First-principles data

1. trigonal HfTaN [P3m1, #156]: WC D(E) averaged from about 0.2 eV below to about 0.2 eV above EF 0.228 states/eV per atom, mean Fermi velocity ⟨vF⟩ 4.551 10⁵ m/s
2. hexagonal La2PdCuGe2 [P-6m2, #187]: HISS+SOC D(E) averaged from about 0.2 eV below to about 0.2 eV above EF 0.321 states/eV per atom